CdGa4Sb4Se in Cm, #8 by r2SCAN+rVV10, averaged at 300 K → average hole effective mass 0.22 mₑ
CaB2C2 in I4/mcm, #140 by r2SCAN, averaged at 300 K, over all directions → average hole effective mass 0.54 mₑ
wurtzite gallium(III) phosphide in P6_3mc, #186 by r2SCAN+rVV10, averaged at 300 K → average hole effective mass 0.61 mₑ; vs experiment: GaP (F-43m): hole mass 0.5 m_e (298 K)
Ca3PbSe4 in Pmmm, #47 by r2SCAN, averaged at 300 K, over all directions → average hole effective mass 0.40 mₑ
wurtzite gallium(III) nitride by r2SCAN+rVV10, averaged at 300 K → average hole effective mass 1.50 mₑ; vs experiment: hole mass 0.6 m_e (hexagonal, 298 K)
molybdomenite (lead selenite) by r2SCAN, averaged at 300 K, over all directions → average hole effective mass 2.01 mₑ